Computed values

r²SCAN on HSE06 geometries predicts that substitutional Al on the Ti site (AlTi) in antiferrodistortive TiSrO3 (charge 0, spin 1/2, about C1 symmetry, nucleus: Sr with 12 O at 2.65 to 2.86 Å, 2.79 Å from the atom with the most spin, mean of 2 alike) (remark: this charge is never the stable one; some of the distortion may be the host's own) has a CQ(⁸⁷Sr) of 6.24 MHz and a Voronoi spin population of the atom of -0.002 electrons.